DFT results

According to HSE03, LaAg2Si2 (space group I4/mmm) has a calculated bandgap energy of 0.00 eV. According to PBEsol, Mn3Co4 (space group I4/mmm) has an enthalpy of formation of 0.06 eV/atom. According to TPSS, CoMnPtSn (space group F-43m) has a magnetization M of 1.44 μ_B/atom. At the WC level, HfPd3Se6Te2 (space group P1) shows a DOS near E_F (about ±0.4 eV) of 0.384 states/eV per atom. According to HSE06, V2TaNbO8 (space group Cmm2) (spins ferromagnetic) has a calculated bandgap energy of 2.39 eV. According to r2SCAN, CoGaNi2 (space group P4/mmm) has a lowest zone-centre optic mode frequency (negative when imaginary) of 173.6 cm^-1. At the PBEsol level, Ni2CuSn4 (space group R-3m) (-1% biaxial strain in the (0001) plane) shows a V/N of 18.2 Å³ per atom. According to r2SCAN-L, CsTlTaCl6 (space group P3m1) (+1.5% biaxial strain in the (0001) plane) has a DOS near E_F (about ±0.2 eV) of 1.172 states/eV per atom, an energy difference ΔE with respect to the unstrained lattice of 0.768 meV/atom and an average of the two in-plane principal stresses (tension taken as positive) of 0.596 GPa.